Computed values

- Mg4SeTe3 (space group R3m, No. 160), -0.8% biaxial strain in the (0001) plane: r2SCAN meta-GGA strain normal to the (0001) plane 0.612 %
- Cd2Mg3S2Te3 (space group R3m), -1% biaxial strain in the (0001) plane: HSE06 hybrid DFT strain normal to the (0001) plane 0.761 %
- MgZnO2 (space group P3m1), -1% biaxial strain in the (0001) plane: r2SCAN meta-GGA strain normal to the (0001) plane 1.042 %
- GaAl2PSb2 (space group P3m1, No. 156), +3.6% biaxial strain in the (0001) plane: r2SCAN meta-GGA strain normal to the (0001) plane -1.734 %
- LaAuGa2 (space group R-3m, No. 166), +3% biaxial strain in the (0001) plane: r2SCAN meta-GGA strain normal to the (0001) plane -2.974 %
- PbSnS2 (space group R-3m), +0.5% biaxial strain in the (0001) plane: r2SCAN meta-GGA strain normal to the (0001) plane -0.539 %
- InGa3P3As (space group R3m, No. 160), -0.5% biaxial strain in the (0001) plane: HSE06 hybrid DFT strain normal to the (0001) plane 0.229 %
- PtNi5 (space group P-6m2, No. 187), +0.75% biaxial strain in the (0001) plane: GGA-PBEsol strain normal to the (0001) plane -0.655 %